{"formula": "bare Ta(110) surface", "case": "reaction C5H5* + H* → CpH (ligand's removal by adsorbed hydrogen; following CpH → C5H5* + H*), 1.23 nm² cell", "xc": "RPBE//r2SCAN+rVV10", "remark": "not checked against measurements", "activation energy E_a [eV]": 1.04, "activation energy of the reverse reaction starting from the adsorbed products [eV]": 0.15, "effective energy barrier including the desorption step (largest climb from any state to any later state) [eV]": 2.53}
{"formula": "LiF(100)", "case": "ligand transfer F* + In(CH3)3 → CH3* + InF(CH3)2, which hands CH3 to a top Li atom (originally bonded to 5 F), 1.18 nm² cell", "xc": "RPBE//r2SCAN+rVV10", "remark": "r2SCAN+rVV10 missed its lab check on barriers; no saddle was found; the ligand ends on another atom", "forward activation barrier starting from the adsorbed reactant [eV]": 2.04}
{"formula": "otherwise uncovered (110) surface of AlSb", "case": "reaction H* + H* → H2(g) (recombinative desorption) at two bonded surface atoms (Al-H and Sb-H), 1.61 nm² cell", "xc": "r2SCAN+rVV10", "remark": "this method missed its lab check on barriers", "activation energy E_a [eV]": 0.97, "activation energy of the reverse reaction starting from the adsorbed products [eV]": 0.96}
{"formula": "clean strained Si(001)-(2×1), ε_∥ = −3.0%", "case": "reaction In (adatom) + Si (top layer) → In (top layer) + Si (adatom) (an adatom's exchange into the top layer), 2.22 nm² cell", "xc": "rev-vdW-DF2//r2SCAN+rVV10", "remark": "not checked against measurements", "E_a, largest rise from a local minimum to a saddle point [eV]": 1.52, "reverse barrier (largest rise from a minimum to a saddle) [eV]": 0.45}
{"formula": "amorphous SiO₂ slab with an areal density of 4.1 OH per nm²", "case": "etch step (*O)2SiF2 + HF(g) → (*O)SiF3 + *OH (HF breaking the Si-O back bond), at a site where one Si atom starts bonded to F at 1.58, F at 1.58, O at 1.59, O at 1.61 Å, 1.45 nm² cell", "xc": "RPBE//r2SCAN+rVV10", "remark": "r2SCAN+rVV10 missed its lab check on barriers; one patch of a glass that a learned potential made; one site of one small amorphous model; the surface is metastable, as it has a lower form", "forward activation barrier starting from the adsorbed reactant [eV]": 1.17}
{"formula": "LaF3(0001)", "case": "ligand transfer F* + AlCl3 → Cl* + AlFCl2, which hands Cl to a top La atom (originally bonded to 9 F), 1.33 nm² cell", "xc": "r2SCAN+rVV10", "remark": "this method missed its lab check on barriers; a higher saddle may lie on the way; a lower path may exist", "forward activation barrier starting from the adsorbed reactant [eV]": 0.87, "TS energy relative to separated reactants [eV]": -1.45, "E_a,rev (from the adsorbed products) [eV]": 1.42, "overall activation barrier including product desorption (maximum energy increase from any state to a subsequent one) [eV]": 2.49}
{"formula": "clean GaN(10-10)", "case": "reaction Mg(C5H5)2(g) → MgC5H5* + C5H5* (dissociative adsorption; MgC5H5 goes to the N atom and C5H5 to the Ga atom) at two top atoms that face each other across a trough (bare Ga and bare N), 1.32 nm² cell", "xc": "RPBE//r2SCAN+rVV10", "remark": "r2SCAN+rVV10 missed its lab check on barriers; a higher saddle may lie on the way; a lower path may exist; crowded by its periodic images; the saddle covers only a later part of the step", "energy barrier measured from the start of the path [eV]": 0.42, "transition state energy with respect to the isolated reactants [eV]": -0.38}
{"formula": "4H-SiC(0001) with single-bilayer steps and hydrogen passivation everywhere but the reaction site", "case": "reaction H(g) + NH2* → NH* + H2(g) (abstraction by a radical) at a surface C atom at a step's edge, a neighbouring C bears H, 2.62 nm² cell", "xc": "HSE06-D3(BJ)//r2SCAN+rVV10", "remark": "r2SCAN+rVV10 missed its lab check on barriers", "surface reaction barrier from the adsorbed reactant, E_act [eV]": 0.19, "transition state energy with respect to the isolated reactants [eV]": 0.14, "activation energy of the reverse reaction starting from the adsorbed products [eV]": 0.67, "effective energy barrier including the desorption step (largest climb from any state to any later state) [eV]": 0.19}
{"formula": "bare amorphous Al2O3", "case": "etch step *AlCl2 + HCl(g) → *AlCl2-Cl + H (on 1 O) (HCl splitting its H-Cl bond; once the site has reacted with 2 HCl), at a site with one Al that starts bonded to O at 1.84, O at 1.87, O at 1.90, Cl at 2.12 and Cl at 2.39 Å, 1.11 nm² cell", "xc": "RPBE//r2SCAN+rVV10", "remark": "not checked against measurements; a barrierless path may exist; a higher saddle may lie on the way; a lower path may exist; one patch of a glass that a learned potential made", "E(TS) − E(adsorbed reactants) [eV]": 0.58, "barrier height relative to the separated reactants [eV]": 0.20, "E_a (reverse) [eV]": 0.95}
{"formula": "amorphous InGaZnO4", "case": "reaction Zn-O + NH3 → Zn-NH2 + H-O of one molecule with one Zn-O bond, at one 1.97 Å bond picked as typical, with the attacked Zn bonded to 5 O, and the leaving O to 1 Ga, 1 Zn and 1 In at angles of 99° and 126° to the bond", "xc": "rev-vdW-DF2 on r2SCAN+rVV10 geometries", "remark": "barely checked against measurements; a learned potential made the glass; other bonds change too; probably about 0.2 eV too low, to judge by coupled cluster on molecules; the search is unsure in glasses with a metal; includes the molecule's move from another atom, where it may react more easily; the attacked bond doesn't fully break", "barrier height from the molecule's lowest-energy configuration adjacent to the bond [eV]": 1.32}
{"formula": "bare InP(110)", "case": "etch step *InF + F2(g) → *InF-F + F (on 1 P), where F is shared with In (F2 splitting its F-F bond; once the site has reacted with 1 F2), 1.47 nm² cell", "xc": "rev-vdW-DF2//r2SCAN+rVV10", "remark": "not checked against measurements; a barrierless path may exist; a higher saddle may lie on the way; a lower path may exist; the saddle covers only a later part of the step", "energy barrier from the start of the reaction path [eV]": 0.13, "TS energy relative to separated reactants [eV]": -5.63}
{"formula": "H-passivated Ge(111)", "case": "reaction GeH3SiH3(g) + H* → GeH3* + SiH4(g) (exchange with a surface group; the molecule's Ge atom gives one of its own H atoms to the leaving group, and takes the surface's) at a surface Ge atom, 1.25 nm² cell", "xc": "ωB97M-V//r2SCAN+rVV10", "remark": "not checked against measurements", "surface reaction barrier from the adsorbed reactant, E_act [eV]": 1.61, "transition state energy with respect to the isolated reactants [eV]": 1.33, "activation energy of the reverse reaction starting from the adsorbed products [eV]": 1.97, "effective energy barrier including the desorption step (largest climb from any state to any later state) [eV]": 1.61}
{"formula": "pristine GaAs(001) c(4×4)β", "case": "reaction Te(C2H5)2(g) → TeC2H5* + C2H5* (dissociative adsorption) at the two atoms of one dimer (bare As and bare As), the dimer is the middle one of its block, 1.28 nm² cell", "xc": "RPBE//r2SCAN+rVV10", "remark": "r2SCAN+rVV10 missed its lab check on barriers", "surface reaction barrier from the adsorbed reactant, E_act [eV]": 1.85, "transition state energy with respect to the isolated reactants [eV]": 2.00, "energy barrier of the reverse step [eV]": 1.27, "E_a,overall (largest energy increase from any state to a later one) [eV]": 2.00}
{"formula": "clean silicon (001) surface with the 2×1 reconstruction", "case": "reaction SiHCl3(g) → SiCl3* + H* (dissociative adsorption) at facing atoms of two dimer rows (bare Si and bare Si), 2.36 nm² cell", "xc": "HSE06-D3(BJ)//r2SCAN+rVV10", "remark": "r2SCAN+rVV10 missed its lab check on barriers; a bare dimer is flat rather than buckled in some state; a spin crossing wasn't calculated", "E(TS) − E(adsorbed reactants) [eV]": 0.91, "E_TS relative to the separated reactants [eV]": 0.31, "E_a (reverse) [eV]": 2.65, "overall ΔE‡ (greatest rise from any state to any that follows it) [eV]": 0.91}
{"formula": "Si(110) surface with its remaining dangling bonds terminated by H", "case": "reaction I* + H* → HI(g) (recombinative desorption) at two top atoms that face each other across a trough (Ge-I and Ge-H), 1.25 nm² cell", "xc": "RPBE//r2SCAN+rVV10", "remark": "r2SCAN+rVV10 missed its lab check on barriers; no saddle was found", "activation energy E_a [eV]": 2.00}
{"formula": "bare Nb(110) surface", "case": "reaction W(CO)6 → W(CO)5* + CO* (dissociative adsorption), 1.23 nm² cell", "xc": "rev-vdW-DF2//r2SCAN+rVV10", "remark": "r2SCAN+rVV10 missed its lab check on barriers; a higher saddle may lie on the way; a lower path may exist; the saddle covers only a later part of the step; the saddle may be that of another motion", "surface reaction barrier from the adsorbed reactant, E_act [eV]": 0.90, "transition state energy with respect to the isolated reactants [eV]": -5.78}
{"formula": "RuO₂ (110) surface, no adsorbates", "case": "etch step NF3(g) → F (on 1 Ru) + NF2 (on 1 Ru) (NF3 breaking its N-F bond), 1.18 nm² cell", "xc": "r2SCAN+rVV10", "remark": "not checked against measurements; r2SCAN+rVV10's magnetism here may be an artefact", "forward activation barrier starting from the adsorbed reactant [eV]": 0.22, "TS energy relative to separated reactants [eV]": -0.60, "E_b,rev [eV]": 2.22, "E_a,overall (largest rise from any state to a later one) [eV]": 0.22}
{"formula": "threefold-coordinated (sp²) amorphous BN", "case": "reaction B-N + HCl → B-Cl + H-N of one molecule with one B-N bond, at one 1.44 Å bond picked for a low transition state, with the attacked B bonded to 3 N, and the leaving N to 3 B at angles of 106° and 112° to the bond", "xc": "r2SCAN on r2SCAN+rVV10 geometries", "remark": "barely checked against measurements; the glass is a bond-switching model; probably about 0.2 eV too low, to judge by coupled cluster on molecules; the highest of 2 saddles; next to no barrier is left with zero-point energy", "barrier height from the molecule's lowest-energy configuration adjacent to the bond [eV]": 0.02}
{"formula": "hydroxylated monoclinic HfO2(001), with 7.6 bridging OH per nm²", "case": "reaction O-TaCl4* + H2O → O-TaCl3(OH)* + HCl (co-reactant's ligand exchange; following O-H* + TaCl5 → O-TaCl4* + HCl; the grafted Ta is bonded to two O of the surface), 1.06 nm² cell", "xc": "RPBE//r2SCAN+rVV10", "remark": "r2SCAN+rVV10 missed its lab check on barriers; a higher saddle may lie on the way; the barrier may be largely the molecule's release from another site", "E(TS) − E(adsorbed reactants) [eV]": 0.77, "E_TS relative to the separated reactants [eV]": 0.26, "backward barrier from an intermediate [eV]": 0.32}
{"formula": "TiN(111) where the next N layer is entirely O, one in three of which bears H", "case": "reaction O-H* + TiCl4 → O-TiCl3* + HCl (first ligand exchange), 0.93 nm² cell", "xc": "r2SCAN+rVV10", "remark": "this method missed its lab check on barriers; a structure isn't fully relaxed", "surface reaction barrier from the adsorbed reactant, E_act [eV]": 0.55, "transition state energy with respect to the isolated reactants [eV]": -0.36, "activation energy of the reverse reaction starting from the adsorbed products [eV]": 0.32, "effective energy barrier including the desorption step (largest climb from any state to any later state) [eV]": 0.63}
{"formula": "La₂Si₂O₇ glass", "case": "reaction Si-O + NH3 → Si-NH2 + H-O of one molecule with one Si-O bond, at one 1.64 Å bond picked for a low product, with the attacked Si bonded to 4 O, and the leaving O to 1 Si and 2 La at angles of 86° and 165° to the bond", "xc": "r2SCAN on r2SCAN+rVV10 geometries", "remark": "barely checked against measurements; a learned potential made the glass; other bonds change too; probably about 0.2 eV too low, to judge by coupled cluster on molecules; the search is unsure in glasses with a metal; includes the molecule's move from another atom, where it may react more easily", "barrier height from the molecule's lowest-energy configuration adjacent to the bond [eV]": 2.83}
{"formula": "AlN(10-10) surface terminated by one NH₂ per top-layer Al and one H per top-layer N", "case": "reaction N-H* + SiCl4 → N-SiCl3* + HCl (first ligand exchange), 0.93 nm² cell", "xc": "ωB97M-V//r2SCAN+rVV10", "remark": "r2SCAN+rVV10 missed its lab check on barriers; the saddle may be that of another motion", "surface reaction barrier from the adsorbed reactant, E_act [eV]": 0.61, "transition state energy with respect to the isolated reactants [eV]": -0.46, "activation energy of the reverse reaction starting from an intermediate [eV]": 0.51, "effective energy barrier including the desorption step (largest climb from any state to any later state) [eV]": 0.82}
{"formula": "GeS₂ glass", "case": "reaction S-S + HCl → S-Cl + H-S of one molecule with one S-S bond, at the bond with the lowest transition state found", "xc": "r2SCAN+rVV10", "remark": "barely checked against measurements; a learned potential made the glass; probably about 0.2 eV too low, to judge by coupled cluster on molecules; the molecule may have easier ways to react; a higher saddle may lie on the way", "barrier height from the molecule's lowest-energy configuration adjacent to the bond [eV]": 1.23}
{"formula": "a-Si₃N₄ (NH₂ areal density = 4.3 nm⁻², NH areal density = 4.3 nm⁻²)", "case": "etch step (*N)2(*NH)Si(NH2) + HF(g) + H2O(g) → (*N)2(*NH)SiF + H2O(g) + NH3(g) (HF replacing NH2, with H2O as the proton's relay), at the Si that starts bonded to N at 1.71, N at 1.71, N at 1.81 and N at 1.85 Å, whose 1.71 Å bond breaks, 1.16 nm² cell", "xc": "HSE06-D3(BJ)//r2SCAN+rVV10", "remark": "r2SCAN+rVV10 missed its lab check on barriers; a higher saddle may lie on the way; its edge-sharing tetrahedra may be unusually reactive; one patch of a glass that a learned potential made; one site of one small amorphous model; the saddle covers only part of the step; the surface is metastable, as it has a lower form", "E(TS) − E(adsorbed reactants) [eV]": 1.33, "barrier height relative to the separated reactants [eV]": -0.36, "reverse barrier height measured from the adsorbed product state [eV]": 1.50}